At the r2SCAN+rVV10 level, a wurtzite ZnO(0001) film sandwiched between two Au(111) electrodes under short-circuit boundary conditions (8 cation planes thick, fcc Au strained to fit the film, abrupt single-domain model, at the interface that the polarization points away from) (remark: not checked against measurements; an electrode reconstructed) shows a number of contacts per unit area between film O and electrode Au atoms of 11.1 per nm², a smallest interatomic separation between film-side O and electrode-side Au of 2.35 Å, an interatomic distance averaged over O(film)···Au(electrode) contacts of 2.38 Å, a number of contacts per unit area between film Zn and electrode Au atoms of 3.7 per nm², a smallest interatomic separation between film-side Zn and electrode-side Au of 2.89 Å and an interatomic distance averaged over Zn(film)···Au(electrode) contacts of 2.89 Å. According to r2SCAN with semicore states, an O atom (bonded to 2 Ga and 1 Zn at 1.79 to 2.37 Å) in amorphous Ga-Zn oxide (Ga:Zn = 1:1) (defect-free, quenched sample 1) (remark: such values missed their lab check; a learned potential made the glass) has a C_Q (e²qQ/h) of ¹⁷O of 4.09 MHz. According to HSE06 hybrid DFT, a Ge_Al center in ordered Sc0.125Al0.875N (Cm) (an ordered alloy, on the 2a site with 4 N neighbours at a mean 1.91 Å) (remark: a further charge may be stable; this method missed its lab check) has a most positive stable charge state of 1 e. At the PBE0-D3(BJ) on r2SCAN+rVV10 geometries level, one Cl2 molecule in densified amorphous SiO2 (at one cell's bottleneck, in a ring of 9 Si and 9 O atoms, centred 1.96 Å from the nearest atom of the undisturbed glass, closest contact Cl to O 2.59 Å) (remark: not checked against measurements; the glass is a bond-switching model; for the intact gas, which may also react with the glass) shows an activation energy for permeation, from the gas phase to the top of the easiest path through the glass of 2.55 eV and a migration barrier from the lowest-energy site to the highest saddle point on the most favorable path through the glass of 2.58 eV. According to RPBE on r2SCAN geometries, Ta migration by the vacancy mechanism in NiAl (Pm-3m) (on Ni's site, paired with a vacancy of Ni) (remark: not checked against measurements) has a binding energy of the solute–vacancy pair (positive values mean binding) of 0.17 eV. According to optB88-vdW//rev-vdW-DF2, the elementary step WCl4* + * → WCl3* + Cl* on W(110) (remark: the same calculation in rev-vdW-DF2 missed its lab check; further bonds break past the saddle) has a forward barrier E_a,fwd, referenced to the adsorbed reactant of 0.03 eV. According to r2SCAN+rVV10, a vacancy of Sn in free-standing monolayer 1T-SnS2 (remark: such values missed their lab check) has a trap level E_t − E_v (-1/-2) of 2.12 eV, a trap depth E_c − E_t (-1/-2) of -0.17 eV and a CTL (-1/-2) w.r.t. vacuum of -4.99 eV. At the ωB97X-D3(BJ) level, gaseous As(SH)⁻ (doublet, anion of: (sulfanyl)arsenic) shows a harmonic vibrational frequency of mode 1 of 3 (ascending order) of 367 cm⁻¹, a harmonic vibrational frequency of mode 2 of 3 (ascending order) of 752 cm⁻¹ and a harmonic vibrational frequency of mode 3 of 3 (ascending order) of 2649 cm⁻¹.